DFT results

RPA@r2SCAN on r2SCAN+rVV10 geometries run on 180° domain wall of (100) orientation in ZrO2 in its polar orthorhombic Pca2_1 structure, with the tetragonal pattern reversed and the polar layers in register (remark: not checked against measurements; in a short cell, with convergence untested) finished: EDW = 271 mJ/m², wall-migration energy barrier for a single step of the entire wall, with O moving across the cation plane = 11.0 mJ/m²